Computed values

Task: estimate the transition-state theory on optB88-vdW//r2SCAN+rVV10 result for RuO4 adsorbed on a full inhibitor layer of (dimethylamino)trimethylsilane (bound by SiMe3(NMe2) + H* → SiC3H9* + C2H7N; 2.8 per nm²), less one molecule per cell, on amorphous SiO$_{2}$ with 4.1×10¹⁴ OH/cm² (1.45 nm² cell) (remark: not checked against measurements; one patch of a glass that a learned potential made; the slab has a lower form; with estimated vibrations).
Answer: Arrhenius activation energy E$_{a}$,des for desorption of the intact molecule, T = 250 °C 0.45 eV, decadic logarithm of the molecular desorption rate constant in s⁻¹ at 150 °C 10.0, decadic logarithm of the molecular desorption rate constant in s⁻¹ at 250 °C 11.0 and decadic logarithm of the molecular desorption rate constant in s⁻¹ at 350 °C 11.7

Task: estimate the transition-state theory on rev-vdW-DF2//r2SCAN+rVV10 result for (cyclopentadienyl)tris(dimethylamido)hafnium adsorbed on a full inhibitor layer of acetylacetone (enol) (bound by Hacac → C5H7O2* + ½ H2; 2.5 per nm²), less one molecule per cell, on Ru (0001), bare (1.57 nm² cell, gas at 10 Pa) (remark: not checked against measurements; with estimated vibrations).
Answer: lg θ$_{eq}$ for molecular adsorption at 250 °C, with no reactions considered -7.1

Q: What does r2SCAN meta-GGA give for cubic InP (indium phosphide) [F$\bar{4}$3m, cubic] (under a constant hydrostatic pressure of 8 GPa, in tension along [111], other stresses relaxed, stress and strain counted from the hydrostatic state) (remark: on a k-mesh that may miss the band edges)?
A: The computed bandgap under a tensile strain of 12.5% is 0.00 eV, the computed bandgap under a tensile strain of 15% is 0.00 eV, the computed bandgap under a tensile strain of 17.5% is 0.00 eV, the computed bandgap under a tensile strain of 20% is 0.00 eV, the computed bandgap under a tensile strain of 22.5% is 0.00 eV and the computed bandgap under a tensile strain of 23.8% is 0.00 eV.

Task: estimate the r2SCAN meta-GGA result for the Al adatom on RhAl(211) (CsCl prototype, Al/Rh termination) (ideal cut) (remark: not checked against measurements; this ideal face wouldn't be stable in equilibrium).
Answer: Vineyard prefactor for hopping along [01$\bar{1}$] 17 THz and magnitude of the imaginary mode frequency at the saddle point for the hop along [01$\bar{1}$] 0.6 THz

Q: What does r2SCAN meta-GGA give for a Ga atom (bonded to 4 O at 1.82 to 1.87 Å) (the 3rd highest in coupling of 3 such) in low-density a-InGaZnO$_{4}$ (ρ = 5.53 g/cm³) (defect-free, quenched sample 1) (remark: such values missed their lab check; a learned potential made the glass)?
A: The ⁷¹Ga NMR quadrupolar coupling parameter C_Q is 12.7 MHz and the asymmetry η$_{Q}$ of the quadrupole coupling tensor is 0.43.

Task: estimate the transition-state theory on ωB97M-V//r2SCAN+rVV10 result for the reaction BCl3 → BCl2* + Cl* on Si(100)-2×1:H, with a single H on every dimer atom (1.18 nm² cell, gas at 10 Pa) (remark: r2SCAN+rVV10 missed its lab check on sticking probabilities; with estimated vibrations).
Answer: log₁₀ of the net reaction rate per surface site (s⁻¹) at 150 °C, side reactions ignored -20.9, log₁₀ of the net reaction rate per surface site (s⁻¹) at 250 °C, side reactions ignored -16.8, log₁₀ of the net reaction rate per surface site (s⁻¹) at 350 °C, side reactions ignored -14.1 and log₁₀ of the net reaction rate per surface site (s⁻¹) at 450 °C, side reactions ignored -12.1

Task: estimate the r2SCAN+rVV10//rev-vdW-DF2 result for the elementary step cyclo[CH$_{2}$CH$_{2}$CH$_{2}$CHCH]* → cyclo[CH$_{2}$CH$_{2}$CHCHCH]* + H* on the Al/Ni-terminated NiAl(110) surface (remark: not checked against measurements).
Answer: reaction energy with each species adsorbed separately 0.24 eV

Q: What does r2SCAN meta-GGA give for the polar Pca2₁ phase of ZrO$_{2}$ with 6.25 cat.% Sb and compensating vacancies on 1.56% of O sites (stress-free, one quasi-random Zr30Sb2O63 cell, uniform polarization reversal through the tetragonal structure) (remark: the same calculation in r2SCAN+rVV10 missed its lab check; real films switch at far lower fields)?
A: The intrinsic coercive field from the maximum slope of the switching path, forward is 16.3 MV/cm and the backward intrinsic coercive field (maximum-slope estimate from the switching path) is 6.5 MV/cm.

Q: What does HSE06 on r2SCAN geometries give for an O atom (bonded to 3 In and 1 Ga; 3.17 Å from the defect) at an O vacancy holding one H (charge -1; as H on metal; the missing O was bonded to 2 In and 1 Ga; nearest metals In at 1.9 Å, In at 2.1 Å, Ga at 2.9 Å, In at 3.1 Å and Ga at 3.2 Å) in amorphous mixed oxide of indium, gallium and zinc in the atomic proportions 4:2:3 (remark: such values missed their lab check; a learned potential made the glass; it may ionize in a larger cell; metals trap two of the electrons, and in HSE06 such forms are almost never as stable as charge +1; includes a lasting rearrangement of the glass; the sign means little, as η is near 1)?
A: The ¹⁷O quadrupole coupling constant (C_Q) is -4.04 MHz.

Q: What does PBEsol ΔSCF on r2SCAN+rVV10 geometries give for a Cl atom (in ClMoO2; bonded to Mo) of the adsorbed product of the step O-H* + MoO2Cl2 → O-MoO2Cl* + HCl on hydroxylated hexagonal La2O3(0001), with 10.0 OH per nm² (coverage 0.83 per nm²) (remark: not checked against measurements; one of several forms of this termination; the surface is metastable, as it has a lower form; the product may have lower forms; a little less sure, as it converged slowly)?
A: The Cl 2p3/2 binding energy shift relative to Cl bonded to Mo in gas-phase MoO$_{2}$Cl$_{2}$ is -4.21 eV.

Q: What does rev-vdW-DF2//r2SCAN+rVV10 give for ZrCp(NMe2)3 adsorbed on hydroxylated monoclinic ZrO2(-111), with 4.5 bridging OH per nm² (coverage 0.75 per nm², intact) (remark: not checked against measurements)?
A: The energy of adsorption, negative when adsorption is favorable is -1.20 eV.

Q: What does r2SCAN on r2SCAN+rVV10 geometries give for a Si atom (bonded to 2 H, and to O of the surface) of intact adsorbed SiH2 on hydroxylated α-Al$_{2}$O$_{3}$(0001) surface with 15.3 bridging OH groups per nm² (coverage 0.73 per nm²)?
A: The initial-state Bader charge of Si (no core hole) is 1.44 e, the Bader charge on Si in the core-hole state, including the charge of the hole is 1.22 e and the adsorbate Bader electron gain in the core-hole state (overstates charge transfer) is 0.36.